Calculated properties

Task: estimate the DFT-PBE result for tetragonal ordered SrTi0.5Zr0.5O3 (P4/mmm).
Answer: volume 13.4 Å³/atom

Task: estimate the PBE+D3(BJ) result for tetragonal BiSe3 (P4/mmm).
Answer: calculated band gap 0.00 eV

Q: What does PET-MAD-S 1.6 (machine-learned potential) give for triclinic ScAlGa6O12 (P1) (-0.75% equibiaxial strain in (001))?
A: The energy relative to the unstrained cell is 1.157 meV/atom and the mean in-plane stress, positive in tension is -2.241 GPa.

Q: What does PBE+D3(BJ) give for tetragonal ordered Cd0.5Hg0.5S (P-4m2)?
A: The shear modulus (Hill average) is 14.61 GPa, the Young's modulus (Hill average) is 40.42 GPa, the elastic constant C11 is 83.54 GPa, the elastic constant C12 is 37.59 GPa and the elastic constant C13 is 52.50 GPa.

Q: What does PET-MAD-S 1.6 (machine-learned potential) give for monoclinic HfCoIr2Si4 (Pm) (-1.5% equibiaxial strain in (001))?
A: The volume is 14.1 Å³/atom.

Q: What does CHGNet 0.3.0 (machine-learned potential) give for CuPt-ordered Ga0.5Al0.5As (-3% axial strain in the [0001] direction) (remark: without LO-TO splitting)?
A: The top optical phonon is 231 cm-1.

Q: What does MACE-MPA-0 (machine-learned potential) give for tetragonal Pb2TiSnO6 (I4mm)?
A: The elastic constant C44 is 1.28 GPa and the Poisson's ratio (Hill average) is 0.394.

Q: What does PET-OMat-S (machine-learned potential) give for tetragonal ordered KI0.5Br0.5 (P4/mmm)?
A: The lowest optical phonon at the zone centre (negative if imaginary) is 34.84 cm⁻¹.